Calculated properties

Compound	Space group	System	Theory	Remark	Theoretical band gap [eV]	observed
orthorhombic lanthanum hafnium zirconium germanide (La₂HfZrGe₂)	Immm, No. 71	-	HSE	-	0.00	-
cubic intermetallic Ti₃Bi	Pm3̄n, No. 223	-	LDA	-	0.00	Ti3Bi (phase not stated): band gap = 0 eV (a metal, no gap)
chalcopyrite CdSiAs₂	-	+1.5% shear strain between [110] and [001]	GGA-PBEsol	-	0.58	unstrained CdSiAs2 (chalcopyrite, I-42d): band gap = 1.55 eV
triclinic Zr₂HfSe₃S₃	P1, No. 1	-	DD-r2SCANH+SOC	-	1.39	-
NbRu2Al	Fm-3m	+1.6% uniaxial strain along [001], other dimensions held	WC	-	0.00	-
trigonal Pt₄S₂Se₅Te	P3m1, No. 156	+1.5% biaxial strain in the (0001) plane	sX-LDA	-	0.00	-
MgCd3SeSTe2	Pm	-	HSE12	-	1.90	-
tetragonal intermetallic Mg₄RhCu	I422, No. 97	-	HSEsol	-	0.00	-
triclinic CdAgCuGeS₂Te₂	P1, No. 1	-	r²SCAN	-	0.42	-
orthorhombic Al₃InP₃As	Amm2, No. 38	-	HSE	-	1.59	-
spinel Al₂CdO₄	-	-	DSH	-	5.99	-
tetragonal cesium cadmium oxide (Cs₂CdO₂)	I4/mmm, No. 139	on the lattice of Rb2CdO2	HSE	-	2.99	-
CsLiMnTe2	I-4m2	+1.6% biaxial strain in the (001) plane	HSEsol	not the ground state	2.02	-
monoclinic scandium oxide (Sc₂O₃)	C2/m, No. 12	-	GAM	-	3.79	Sc2O3 (Ia-3): band gap = 5.9 eV (single crystal)
triclinic GaLuZnSe₂STe	P1, No. 1	-	HISS	-	3.29	-
In2Ga2NSb3	P3m1	-	HSE	-	0.00	-